{"formula": "Ba2MgS3", "sg": "Pnma", "xc": "r2SCAN+rVV10", "shortest Mg–S bond length [angstrom]": 2.39, "shortest Ba–S bond length [angstrom]": 3.16}